DFT results

GaAl2AsSb2 (P3m1, trigonal), (11-20) surface plane, thickness t = 8.6 Å; PET-OMat-S (machine-learned potential); surface energy: 0.5 J/m2
SnPb3S4 (Cmmm, orthorhombic); GGA-PBEsol; calculated gap between filled and empty levels: 0.000 eV